First-principles data

PBEsol (partly with r2SCAN force constants) + T-matrix and Boltzmann transport predicts that Ba on In's site in ZnInGaO4 [R3m] (ordered model, charge -1, no free-carrier scattering, 1e20 defects/cm³) (remark: the same calculation in r2SCAN missed its lab check on dopants that give free carriers; the real, disordered material conducts heat much less well) has an average mass-only phonon-defect scattering rate at 0.5 THz of 0.00068 ns⁻¹, an average mass-only phonon-defect scattering rate at 1 THz of 0.011 ns⁻¹, an average mass-only phonon-defect scattering rate at 1.5 THz of 0.068 ns⁻¹, an average mass-only phonon-defect scattering rate at 2 THz of 0.31 ns⁻¹, an average mass-only phonon-defect scattering rate at 3 THz of 3.3 ns⁻¹ and an average mass-only phonon-defect scattering rate at 4 THz of 4.5 ns⁻¹.

r2SCAN + T-matrix and Boltzmann transport gives F on C's site in 3C-SiC [F-43m] (charge +2, 1 unpaired electron, no free-carrier scattering, 1e20 defects/cm³) (remark: this method missed its lab check on dopants that give free carriers; leaves out scattering by the defect's spin or reorientation; rough, as an atom is too loosely held to be harmonic) an average mass-only phonon-defect scattering rate at 2 THz of 0.0041 ns⁻¹, an average mass-only phonon-defect scattering rate at 3 THz of 0.022 ns⁻¹, an average mass-only phonon-defect scattering rate at 4 THz of 0.075 ns⁻¹, an average mass-only phonon-defect scattering rate at 6 THz of 0.48 ns⁻¹, an average mass-only phonon-defect scattering rate at 8 THz of 2.3 ns⁻¹ and an average mass-only phonon-defect scattering rate at 12 THz of 2.6 ns⁻¹.

r2SCAN + T-matrix and Boltzmann transport predicts that cobalt at a substitutional site in diamond (C) (charge state -2, 3 unpaired electrons, free-carrier scattering neglected, defect concentration 1 × 10²⁰ cm⁻³) (remark: this method missed its lab check on dopants that give free carriers; leaves out scattering by the defect's spin or reorientation) has an average mass-only phonon-defect scattering rate at 4 THz of 0.83 ns⁻¹, an average mass-only phonon-defect scattering rate at 6 THz of 6.3 ns⁻¹, an average mass-only phonon-defect scattering rate at 8 THz of 42 ns⁻¹, an average mass-only phonon-defect scattering rate at 12 THz of 350 ns⁻¹, an average mass-only phonon-defect scattering rate at 16 THz of 86 ns⁻¹ and an average mass-only phonon-defect scattering rate at 24 THz of 74 ns⁻¹.

r2SCAN + T-matrix and Boltzmann transport predicts that vanadium replacing silicon in beta-Si3N4 (defects of charge +1 at 1 × 10²⁰ cm⁻³, no scattering by free electrons or holes) (remark: this method missed its lab check on dopants that give free carriers; this method makes the pure crystal's conductivity far too high) has an average mass-only phonon-defect scattering rate at 2 THz of 0.091 ns⁻¹, an average mass-only phonon-defect scattering rate at 3 THz of 0.68 ns⁻¹, an average mass-only phonon-defect scattering rate at 4 THz of 1.9 ns⁻¹, an average mass-only phonon-defect scattering rate at 6 THz of 18 ns⁻¹, an average mass-only phonon-defect scattering rate at 8 THz of 35 ns⁻¹ and an average mass-only phonon-defect scattering rate at 12 THz of 28 ns⁻¹.

r2SCAN + T-matrix and Boltzmann transport gives ruthenium replacing indium in cubic In2O3 (In site of S6 symmetry, q = +2, 3 unpaired e⁻, no free-carrier scattering, nd = 1×10²⁰ cm⁻³) (remark: this method missed its lab check on dopants that give free carriers; leaves out scattering by the defect's spin or reorientation; the change in the bonds probably reaches beyond the atoms calculated) an average mass-only phonon-defect scattering rate at 0.5 THz of 0.00022 ns⁻¹, an average mass-only phonon-defect scattering rate at 1 THz of 0.0036 ns⁻¹, an average mass-only phonon-defect scattering rate at 1.5 THz of 0.020 ns⁻¹, an average mass-only phonon-defect scattering rate at 2 THz of 0.076 ns⁻¹, an average mass-only phonon-defect scattering rate at 3 THz of 1.1 ns⁻¹ and an average mass-only phonon-defect scattering rate at 4 THz of 1.5 ns⁻¹.

HSE06 (partly with r2SCAN force constants) + T-matrix and Boltzmann transport predicts that C on O's site in beta-Ga2O3 [C2/m] (threefold (two tetrahedral Ga neighbors) O site, charge -1, 1 unpaired electron, no free-carrier scattering, 1e20 defects/cm³) (remark: the same calculation in r2SCAN missed its lab check on dopants that give free carriers; leaves out scattering by the defect's spin or reorientation) has an average mass-only phonon-defect scattering rate at 1.5 THz of 0.0011 ns⁻¹, an average mass-only phonon-defect scattering rate at 2 THz of 0.0041 ns⁻¹, an average mass-only phonon-defect scattering rate at 3 THz of 0.016 ns⁻¹, an average mass-only phonon-defect scattering rate at 4 THz of 0.060 ns⁻¹ and an average mass-only phonon-defect scattering rate at 6 THz of 0.91 ns⁻¹.